Calculated properties

| Formula | Symmetry | System | Theory | Remark | Result |
|---|---|---|---|---|---|
| purple plague | Fm-3m | freestanding nanowire (growth direction [110], diameter 0.77 nm), 11 atoms per repeat, as Al7Au4 | RPBE on rescaled r2SCAN geometries | this method missed its lab check on elements' work functions | work function 4.15 eV |
| amorphous In-Zn oxide (In:Zn = 2:1) | - | mean spectrum of 8 random O atoms, defect-free, quenched sample 1, 1 eV broadening, energy scale calibrated to ZnO's measured peak | r2SCAN with half a core hole | such values missed their lab check; a learned potential made the glass | photon energy at which the O K-edge absorption cross section first reaches 0.25 Mb 531.31 eV; centroid energy of the O K-edge absorption spectrum between 528 and 548 eV 538.48 eV; O K-edge NEXAFS peak position (1st of 2) 534.4 eV; energy position of oxygen K-edge XANES peak 2 of 2 537.0 eV |
| initially bare rutile SnO2(110), after replacing 7.0 O per nm² by S | - | reaction O(surface) + H2S(g) → S(surface) + H2O(g), 1.29 nm² cell | r2SCAN+rVV10 | not checked against measurements; sensitive to the slab's thickness | average reaction energy from zero to this coverage -0.42 eV; interval-averaged reaction energy (coverage from 4.7/nm² to the current coverage) -0.17 eV |
| Zr-substituted Cu(110) (one host atom replaced in the top layer) | - | - | r2SCAN+rVV10 on rescaled rev-vdW-DF2 geometries | the same calculation in rev-vdW-DF2 missed its lab check on pure metals | E_sub (Zr replacing Cu, solid Zr and Cu as references) 0.26 eV; segregation energy E_seg with respect to the same type of site at a depth of 3.7 Å (negative if this site is favoured) -0.40 eV |
| reaction MoCp(CO)2(NO)* + O* → Mo(cyclo[CCHCHCHCH])(CO)2(NO)* + OH* on Mo(111) | - | - | harmonic transition-state theory on RPBE//rev-vdW-DF2 | an adsorbate's ring lies on the surface, and has nearly left its metal; further bonds break past the saddle | lg(kf/s⁻¹) at 200 °C, site-normalised, unit coverages 3.6; lg(kf/s⁻¹) at 300 °C, site-normalised, unit coverages 5.2; lg(kf/s⁻¹) at 400 °C, site-normalised, unit coverages 6.4 |
| surface reaction SiH3Cl_ad → SiH3_ad + Cl_ad on Si-terminated TaSi2(10-12) in the presence of 6.5 coadsorbed I per nm² | - | 1.53 nm² cell | harmonic transition-state theory on RPBE//rev-vdW-DF2 | the surface itself rearranges; an adsorbed state may be short-lived; the barrier may be far too high, as the path may not begin at the reactant's lowest pose; the search may have missed a lower arrangement of the layer; the reactant is unbound in this method, so this means little | log10(k1/s⁻¹), forward step, T = 200 °C -18.9; log10(k1/s⁻¹), forward step, T = 300 °C -13.8; log10(k1/s⁻¹), forward step, T = 400 °C -10.3 |
| non-crystalline In–Ga–Zn oxide with [In]:[Ga]:[Zn] = 2:3:1 | - | O atom (of a hydroxyl; neighbours Zn at 2.08 Å (which has 5 O), In at 2.23 Å (6 O), In at 2.28 Å (7 O); H at 0.973 Å; 0.97 Å from the defect) at interstitial H (charge +1; as a hydroxyl; nearest metals Zn at 2.5 Å, In at 2.7 Å, Zn at 2.7 Å, In at 2.8 Å and Ga at 3.1 Å) | HSE06 ΔSCF on r2SCAN geometries | a learned potential made the glass; includes a lasting rearrangement of the glass; without the cell's charged background, about 0.2 eV higher per unit of positive charge | core-electron binding energy shift ΔCEBE of O 1s from the O mean in the defect-free film 1.00 eV |
| pristine (111) facet of Al | - | ordered monolayer of the thiol C11H25NS (R-SH → RS* + ½ H2, R = 11-aminoundecyl), 4.84 molecules per nm², 1 per cell | rev-vdW-DF2 | this kind of calculation missed its lab check; such tilts were far too large | θ_tilt of the chains (vs surface normal) 35 deg |
| gas-phase dissociative ionization e⁻ + MoCpCl(CO) → MoCpCl + CO⁺ + 2 e⁻ | - | - | CCSD(T)//ωB97X-D3(BJ) | not checked against measurements; some of this molecule's thresholds have a large triples correction | thermochemical threshold at 0 K 15.33 eV |
| Ru_4 cluster on the hydroxylated (-111) surface of monoclinic HfO2 with 2.3 nm⁻² terminal OH and 2.3 nm⁻² bridging OH | - | unreacted with the surface | rev-vdW-DF2 | the same calculation in r2SCAN+rVV10 missed its lab check; rests on an intact structure that is metastable against reacting with the surface | relative energy of the upright or heaped isomer with respect to the flat-lying isomer 0.38 eV |
| SiH2CH3 adsorbate on the Si-terminated (011) surface of PtSi (axis setting b < a < c) precovered with 15.8 Si atoms per nm² | - | 1.58 nm² cell | optB88-vdW//rev-vdW-DF2 | the same calculation in rev-vdW-DF2 missed its lab check on clean surfaces; the surface itself rearranges; the layer rearranges into a lower form than its reference; the search may have missed a lower arrangement of the layer | formation energy w.r.t. CH4(g) + SiH4(g) + H2(g) -0.88 eV; ΔE_ads relative to the clean surface (positive = weaker adsorption) -0.08 eV |
| monoclinic ZrO2 | P21/c | Mg on Zr's site next to Ti on Zr's site, charge -2, atom: O with 1 Ti at 1.80 Å, 1 Mg at 2.10 Å and 1 Zr at 2.17 Å, 1.8 Å from the defect | r2SCAN ΔSCF | such values missed their lab check | O 1s binding energy shift with respect to the corresponding site in the pristine bulk -0.38 eV; O 1s binding energy minus its site-averaged value in the defect-free lattice -0.61 eV; O 1s BE shift due to initial-state effects, relative to the same lattice site in the pristine bulk -0.18 eV; final-state contribution to the O 1s core-level shift relative to the same site in the perfect crystal -0.20 eV |
| reaction of Hf(OH)3I with H2O to form Hf(OH)4 and HI in the gas phase | - | - | ωB97M-V//ωB97X-D3(BJ) | this method missed its lab check on activation energies; the saddle lies below the separated products | enthalpy barrier at 298 K with respect to the free reactants on the singlet potential energy surface 19.5 kJ mol⁻¹ |
| hydroxylated α-Al2O3(0001), with 15.3 bridging OH per nm² | - | surface O atom (bonded to H and 2 Al, and to Al of the adsorbate; donating 2 H bonds to O; 0.2 Å above the adsorbate-free surface's top heavy atom) beside intact adsorbed Al(iBu)3, coverage 0.73 per nm² | HSE06 ΔSCF on r2SCAN+rVV10 geometries | its lab check passed, but had no case like this | binding energy Eb of the oxygen 1s level with respect to the vacuum level of the surface without adsorbates (calibrated to one measured line) 536.19 eV; O 1s BE shift from the substrate signal 2.04 eV |
| the reaction Al(N(CH3)2)2(EtCp)* → Al(N(CH3)2)(EtCp)* + N(CH3)2* on Al-terminated RuAl(100) | - | - | r2SCAN+rVV10//rev-vdW-DF2 | the same calculation in rev-vdW-DF2 missed its lab check; an adsorbate's ring lies on the surface, and has nearly left its metal | barrier height from the adsorbed reactant to the transition state 1.00 eV |
| CH2CHCH2* dissociation to CH2CHCH* and H* on the Al/Rh-terminated RhAl(110) surface at a preadsorbed Al(CH3) coverage of 4.0 nm⁻² | - | 1.01 nm² cell | harmonic transition-state theory on r2SCAN+rVV10//rev-vdW-DF2 | the same calculation in rev-vdW-DF2 missed its lab check on clean surfaces' barriers | log10(k1/s⁻¹), forward step, T = 200 °C 2.2; log10(k1/s⁻¹), forward step, T = 300 °C 4.1; log10(k1/s⁻¹), forward step, T = 400 °C 5.4; log10 kb (s⁻¹ per site, unit coverages) at 300 °C 7.8 |
| β-silicon nitride | - | substitutional Ge impurity at the Si site neighboring a substitutional P impurity at the Si site, net spin 1 μB at charge 0 and 0 μB at charge -1, in a metastable form at charge -1 | HSE06 + one-dimensional multiphonon theory | one charge is never the lowest (negative U); near or past the s-wave limit, so it only shows fast capture; such values missed their lab check badly, and real capture can be far faster | electron-capture cross section of the 0 charge state at 300 K, direct multiphonon process 1.2e-13 cm²; electron-capture cross section of the 0 charge state at 150 K, direct multiphonon process 1.6e-13 cm²; electron-capture cross section of the 0 charge state at 450 K, direct multiphonon process 9.5e-14 cm²; electron trapping coefficient at 300 K via direct multiphonon emission, trap charge state 0 prior to capture 1.6e-06 cm³/s; Ea of the electron capture cross section around 300 K, defect initially in charge state 0 -0.01 eV |
| OSG network (SiCOH) of composition Si22C22O33H66 with as many CH3 groups as silicon atoms | - | reaction Si-CH3 + HBr → Si-Br + CH4 of one molecule with one Si-CH3 bond, at one 1.84 Å bond picked as typical, with the attacked Si bonded to O at 1.63, O at 1.63, O at 1.63 and C at 1.84 Å, and the leaving C to 3 H and 1 Si at angles of 111°, 111° and 111° to the bond, in the product | r2SCAN+rVV10 | the glass is a bond-switching model | d(Si–Br) between the attacked atom and the Br from the molecule 2.21 Å |
| non-crystalline In–Ga–Zn oxide with [In]:[Ga]:[Zn] = 4:1:1 | - | O atom (bonded to 1 In, 1 Ga and 1 Zn; 3.51 Å from the defect) at interstitial H (charge -1; as a hydroxyl; nearest metals Ga at 2.4 Å, In at 2.7 Å, In at 2.7 Å, In at 2.9 Å and In at 3.1 Å) | DFT-r2SCAN | such values missed their lab check; a learned potential made the glass; metals trap two of the electrons, and in HSE06 such forms are almost never as stable as charge +1; includes a lasting rearrangement of the glass | ¹⁷O QCC (C_Q) 3.28 MHz; EFG tensor asymmetry 0.57 |
| rhombohedral yttrium oxyfluoride | R-3m | substitutional Er impurity at the Y site | DFT-HSE06 | a charge may not be stable; the carriers may be the host's own; the host's gap may be too narrow; 4f levels left out | E(-1/-2) - E_VBM 6.34 eV; E_CBM - E(-1/-2) 0.30 eV |
| gas-phase abstraction Mo(PhMe)2 + CH3 → Mo(cyclo[C(CH2)CHCHCHCHCH])(PhMe) + CH4 | - | - | transition-state theory with Eckart tunneling on ωB97M-V//ωB97X-D3(BJ) | not checked against measurements | decadic logarithm of the fraction of reactive collisions in the infinite-pressure limit at 100 °C -10.1; decadic logarithm of the fraction of reactive collisions in the infinite-pressure limit at 200 °C -9.1; decadic logarithm of the fraction of reactive collisions in the infinite-pressure limit at 300 °C -8.3; decadic logarithm of the fraction of reactive collisions in the infinite-pressure limit at 400 °C -7.6 |
| gas-phase protolysis WH2Cp2 + HBr → WHCp2Br + H2 | - | - | ωB97M-V//ωB97X-D3(BJ) | this method missed its lab check on activation energies | enthalpy barrier at 298 K with respect to the free reactants on the singlet potential energy surface 92.4 kJ mol⁻¹ |
| InAlP2 in the P-4m2 structure with 12.5% Sn occupancy of the Al sublattice (1.4×10²¹ cm⁻³) | - | ordered alloy, periodic array of neutral dopants, at the undoped r2SCAN lattice, no spin-orbit coupling | TASK on r2SCAN geometries | not checked against measurements; its carriers are neither clearly free nor bound | spin magnetic moment per dopant atom 0.99 Bohr magnetons; local magnetic moment of Sn 0.17 Bohr magnetons; magnetic moment on the ligands of Sn 0.36 Bohr magnetons |
| second TS of F⁻-induced Hf–O bond scission in aqueous Hf(OH)3-OHf(OH)3 (a molecular model of HfO2) | - | 6 further explicit waters, etchant at 1 mol/L, a path on which the metal first binds the new group; at this point: Hf-O breaks | B3LYP-D4/C-PCM | - | r(Hf–O_leaving) 2.979 Å; magnitude of the unstable-mode frequency 72 cm⁻¹ |